Task: estimate the OFR2 result for BaSr2Mg (No. 99) (lattice parameters set to BaSr2Zn values).
Answer: electronic DOS in a window of about ±0.2 eV centered on the Fermi energy 1.135 states/eV per atom and mean carrier speed at the Fermi energy 2.430 10⁵ m/s